First-principles data

* Na3BiSe4 (space group I-42m, no. 121): DFT-PBEsol orientationally averaged effective hole mass (harmonic average) 1.370 mₑ, C11 25.37 GPa, C12 18.69 GPa, C13 17.43 GPa, C33 14.03 GPa